According to HSE06, Lu_Hf–Ta_Hf in monoclinic hafnium oxide (energetically preferred configuration in each charge state) (remark: the supercell may bias an open shell's anisotropy; not checked against measurements) has a minimum principal component of the elastic dipole tensor, charge state +1, Fermi level at the valence band maximum (positive for expansion) of 1.5 eV, a middle of the three eigenvalues of the elastic dipole P, charge state q = +1, Fermi level pinned at the VBM, P > 0 for expansion of 2.8 eV and a P1 in the +1 charge state for EF = Ev (elastic dipole principal values ordered P1 ≥ P2 ≥ P3, positive for dilatation of the crystal) of 3.7 eV.

According to HSE06, Sc_Si–C_i in 4H-silicon carbide (P63mc) (energetically preferred configuration in each charge state) (remark: not checked against measurements) has a minimum principal component of the elastic dipole tensor, charge state +1, Fermi level at the valence band maximum (positive for expansion) of 5.5 eV, a middle of the three eigenvalues of the elastic dipole P, charge state q = +1, Fermi level pinned at the VBM, P > 0 for expansion of 33.1 eV and a P1 in the +1 charge state for EF = Ev (elastic dipole principal values ordered P1 ≥ P2 ≥ P3, positive for dilatation of the crystal) of 45.5 eV.